Simulation summary

Formula & Symmetry & Method & Density of states within about 0.4 eV of the Fermi level [states/eV per atom] \\
\hline
ordered HfS$_{0.4}$Se$_{1.2}$Te$_{0.4}$ & P3m1, trigonal & r2SCAN+D3(BJ) & 0.178 \\